Calculated properties

At the DFT-r2SCAN level, a Zn atom (neighbours O at 1.91, 2.03 and 2.13 Å; H at 1.63 Å; nearest metal Zn at 2.93 Å; 1.63 Å from the defect) at interstitial H (charge -1; as H on metal; nearest metals Zn at 1.6 Å, Zn at 2.0 Å, Zn at 2.5 Å, Zn at 2.7 Å and Zn at 3.1 Å) in amorphous In-Ga-Zn-O (In:Ga:Zn = 1:1:4) (remark: such values missed their lab check; a learned potential made the glass; usually not the lowest form at this charge) shows a ⁶⁷Zn NQCC (C_Q) of -26.2 MHz and a quadrupolar asymmetry parameter ηQ of 0.29.